{"formula": "alpha-quartz silica", "case": "arsenic on the oxygen site (AsO)", "xc": "r²SCAN with HSE06 band edges", "remark": "an unsure finite-size correction; the carriers may be the host's own; a charge may not be stable; the host's gap may be too narrow; this method missed its lab check", "(3+/4+) transition level above the valence band [eV]": 0.49, "(3+/4+) transition level below the conduction band [eV]": 7.30}
{"formula": "HfSiO4", "sg": "I41/amd", "case": "Mo on Hf's site", "xc": "HSE06 hybrid DFT", "remark": "less sure for a partly filled d or f shell; the host's gap may be too narrow", "(+/2+) double donor level above the valence band [eV]": 1.63, "(+/2+) double donor level below the conduction band [eV]": 5.58, "(0/+) donor level above the valence band [eV]": 2.97, "(0/+) donor level below the conduction band [eV]": 4.25, "(-/0) acceptor level above the valence band [eV]": 4.35, "(-/0) acceptor level below the conduction band [eV]": 2.87}
{"formula": "Mo-site Zr in free-standing 2H-MoS₂ single layer", "xc": "r²SCAN+rVV10 with spin–orbit coupling", "remark": "such values missed their lab check", "(0/+) donor level above the valence band [eV]": -0.23, "(0/+) donor level below the conduction band [eV]": 1.96, "vacuum-referenced (+1/0) charge transition level [eV]": -6.35, "(-/0) acceptor level above the valence band [eV]": 0.65, "(-/0) acceptor level below the conduction band [eV]": 1.08, "vacuum-referenced (0/-1) charge transition level [eV]": -5.47}
{"formula": "2H-WS2", "sg": "P63/mmc", "case": "P on W's site", "xc": "HSE06 hybrid DFT", "remark": "this method missed its lab check", "(-/0) acceptor level above the valence band [eV]": 0.31, "(-/0) acceptor level below the conduction band [eV]": 1.28}
{"formula": "beta-Si3N4", "sg": "P63/m", "case": "Ti on Si's site", "xc": "G0W0 from r²SCAN + r²SCAN relaxation energies", "remark": "less sure for a partly filled d or f shell; the carriers may be the host's own; a charge may not be stable; the host's gap may be too narrow; not converged with the cell's size; not checked against measurements", "(2-/-) double acceptor level above the valence band [eV]": 5.75}
{"formula": "an extra Zn atom in amorphous SiOₓ with x = 1.75", "case": "mean over cells' lowest sites", "xc": "r²SCAN+rVV10 on r²SCAN geometries", "remark": "not checked against measurements; the glass is a bond-switching model", "(0/2+) transition level above the valence band [eV]": 1.04}
{"formula": "pair of neighboring O vacancies in the same atomic plane of a freestanding SnO monolayer", "xc": "HSE06 hybrid DFT", "remark": "such values missed their lab check", "(2-/-) double acceptor level above the valence band [eV]": 3.29, "(2-/-) double acceptor level below the conduction band [eV]": 0.70, "vacuum-referenced (-1/-2) charge transition level [eV]": -2.81}
{"formula": "an extra In atom in hydrogenated amorphous silicon carbide (SiC:H) with 42% H", "case": "mean over cells' lowest sites", "xc": "r2SCAN meta-GGA", "remark": "not checked against measurements; the glass is a bond-switching model", "(0/+) donor level above the valence band [eV]": 1.53}
{"formula": "α-alumina", "sg": "R-3c", "case": "rhenium on the aluminum site (ReAl)", "xc": "DD-RSH-CAM", "remark": "spin-orbit coupling matters here, and is left out; less sure for a partly filled d or f shell; the host's gap may be too wide", "(-/0) acceptor level above the valence band [eV]": 7.37, "(-/0) acceptor level below the conduction band [eV]": 2.61, "(2-/-) double acceptor level above the valence band [eV]": 8.49, "(2-/-) double acceptor level below the conduction band [eV]": 1.49}
{"formula": "monoclinic HfO2", "sg": "P21/c", "case": "P on Hf's site, net spin 1 μB at charge 0 and 0 μB at charge -1", "xc": "DD-r²SCAN", "remark": "one charge is never the lowest (negative U)", "(-/0) acceptor level above the valence band [eV]": 3.23, "(-/0) acceptor level below the conduction band [eV]": 3.35}
{"formula": "4H-silicon carbide", "case": "antimony on the silicon site (SbSi), site 2b, first coordination shell 4 × C, average site–C distance 1.89 Å", "xc": "HSE06 + a hydrogenic model with r²SCAN's band mass", "remark": "the host's gap may be too narrow; this method missed its lab check", "(0/+) donor level above the valence band [eV]": 3.09, "(0/+) donor level below the conduction band [eV]": 0.05}
{"formula": "W-site Mn in free-standing 2H-WSe₂ single layer", "xc": "rev-vdW-DF2", "remark": "such values missed their lab check", "(2-/-) double acceptor level above the valence band [eV]": 2.27, "(2-/-) double acceptor level below the conduction band [eV]": -0.67, "vacuum-referenced (-1/-2) charge transition level [eV]": -3.04}